First-principles data

| Formula | Symmetry | Case | Functional | Remark | Result |
|---|---|---|---|---|---|
| HfInCuS3 | Cmcm | - | HSE06 | - | calculated minimum direct band gap 1.31 eV; calculated band gap in the presence of spin-orbit coupling 1.31 eV |
| In4Pd20B3 | P-3m1 | - | r2SCAN | - | formation energy from the elements -0.4 eV/atom |
| Sn9Ag8ReMg6Sc3 | Imm2 | - | r2SCAN | - | mass per unit volume 6.49 g/cm³; energy of cohesion 3.23 eV/atom; total density of states (TDOS) at EF 0.457 per eV per atom |
| RbSc2Ti3N6 | P-3m1 | - | r2SCAN | - | formation energy from the elements -1.7 eV/atom |
| CoFeSc (112) surface | Imma | - | r2SCAN | - | surface formation energy 2.2 J m-2 |
| BeLa3CN2 (110) surface | P4/mmm | - | r2SCAN | - | surface formation energy 0.7 J m-2 |
| Zn3Pd4Ti (110) surface | Im-3m | - | r2SCAN | - | surface formation energy 1.3 J m-2 |
| Ru3Ni2La (11-21) surface | P6/mmm | - | r2SCAN | - | work function Φ 3.9 eV |
| MoNbO4 (10-1) surface | P2/c | - | r2SCAN | - | surface formation energy 1.4 J m-2 |
| HfWC2 | P63/mmc | - | r2SCAN | - | formation energy from the elements -0.6 eV/atom |
| Mg24PN15 | R-3 | - | r²SCANh | - | calculated minimum direct band gap 2.51 eV; mass per unit volume 2.71 g/cm³; energy above the lowest-energy combination of other phases 40 meV/atom |
| NH4GeCl3 | Pna21 | - | r²SCAN+rVV10 | - | bulk modulus B0 13 GPa |
| Zn3BeSe4 | P-43m | - | r2SCAN | no self-trapped carrier was found | hole self-trapping energy 0.00 eV |
| Mn2NiAl | F-43m | - | r2SCAN | - | mass per unit volume 6.31 g/cm³; energy above the lowest-energy combination of other phases 32 meV/atom; energy of cohesion 3.99 eV/atom; total density of states (TDOS) at EF 0.49 per eV per atom |
| Mg7W3Mo3O2H2N12 | P3m1 | - | HSE06 | - | calculated minimum direct band gap 2.14 eV; calculated band gap in the presence of spin-orbit coupling 0.88 eV |
| MoO3 (molybdenum trioxide) | R3c | - | r2SCAN | - | magnetic moment 0.0 Bohr magnetons per atom |
| AlOsMoSi2 | I4mm | - | r2SCAN | - | bulk modulus B0 221 GPa |
| Mg13TeS12 | C2/m | (001) surface | r2SCAN | may be polar | surface formation energy 1.1 J m-2 |
| CoSbAs | P21/c | - | r²SCAN+rVV10 | - | average volume per atom 17 A^3/atom |
| Si9O4N6 | P21 | - | r²SCANh | - | calculated energy gap 1.9 eV |
| ScMo3N6 | P63/mcm | - | r2SCAN | - | shear modulus 194 GPa; elastic modulus (E) 476 GPa |
| KCdCl3 | Pnma | - | HSE06 with spin-orbit coupling | - | HSE06 direct–fundamental gap difference including SOC 0.16 eV; decrease in the HSE06 bandgap on including SOC 0.01 eV |
| Ni2P (dinickel phosphide) | P-62m | (11-21) surface plane | r2SCAN | on the second side of (11−21), nearest to Ni | DFT-r2SCAN reaction barrier for H2O dissociation starting from the free molecule and clean surface 0.76 eV; H2O dissociation barrier relative to the adsorbed molecule at the r2SCAN level 1.21 eV; H2O dissociation TS energy (r2SCAN) 0.76 eV |
| SnMg2SiP4 (101) surface | I-4 | - | r²SCAN+rVV10 | - | surface formation energy 1.1 J m-2 |